Computed values

formula, space group, case, method, calculated VBM–CBM gap [eV], observed
Sr4HfO6, R-3c, -, r²SCAN, 4.3, -
AsB7O12, "P-1, #2", -, HSE06, 6.7, -
TeSe2O6, P21/c, -, HSE06, 2.9, -
Cu3Ga, "P6_3/mmc, #194", -, r²SCAN, 0.0, -
CaLa5N21OSi12, "P1, #1", -, HSE06, 4.4, -
BiInO3, R-3, -, HSE06, 3.4, -
AlInO3, "P6_3/mmc, #194", -, HSE06, 4.1, -
C2NTi6, "P4_2/mnm, #136", -, HSE06, 0.0, -
CuLiMgSe2, "P3m1, #156", -, DD-RSH-CAM with spin-orbit coupling, 2.8, -
ordered Hg0.5Cd0.5Te, "R3m, #160", start: HSE06, GW (G0W0 from HSE06), 0.8, -
Li2MgSb2Zn, "P-4m2, #115", -, r²SCAN+rVV10, 1.3, -
Hf2N2Te, "C2/c, #15", start: r²SCAN, GW (G0W0 from r²SCAN), 2.3, -
NaNbS6, Cc, -, HSE06, 1.8, -
Al8CuO48Y23, "P1, #1", -, HSE06, 2.3, -
PdSe3Sr4, "Pm-3m, #221", -, G0W0 with spin-orbit coupling, 3.1, -
F3GeTl, "R3m, #160", -, HSE06, 3.7, -
BeCu2SiTe4, "I-4, #82", -, HSE06, 1.5, -
Cu2Mg10Zn13Te24, Pm, -, DD-r²SCANH with spin-orbit coupling, 2.3, -
GaOSbSr, "R3m, #160", -, HSE06, 1.7, -
MgZnWO5, C2/m, -, HSE06, 4.8, -
FLiN3Sr2Ta, "Pbca, #61", -, HSE06, 4.1, -
K4MgCrMo2O12, P-3, -, r²SCAN, 2.6, -
Ca16CuTi15O48, P-1, -, r²SCANh, 1.2, -
tetragonal bismuth titanate, -, -, HSE06, 2.8, Bi4Ti3O12 (phase not stated): band gap = 3.1 eV
AlF (aluminium monofluoride), "F-43m, #216", -, GW (G0W0 from r²SCAN), 0.8, -
Ba3HfO5, "P4/mmm, #123", -, DD-RSH-CAM with spin-orbit coupling, 5.2, -
Be4PoSe3, "Pmn2_1, #31", -, HSE06, 1.9, -
AgF16Ga15O16, "P2, #3", -, HSE06, 2.2, -
GeOs2Si2, "Pbcn, #60", -, r²SCAN, 1.2, -
Ni9Pt, "I4/mmm, #139", -, r²SCAN, 0.0, -
Sr4YBiSe4, I4/m, -, r²SCANh, 1.7, -
pyrochlore Gd2O7Pb2, -, -, r²SCAN, 1.5, -